Simulation summary

La2CuS4 in P21/c, (001) surface, ending in S over S and La, from the bulk band edges / r2SCAN / electron affinity χ 3.23 eV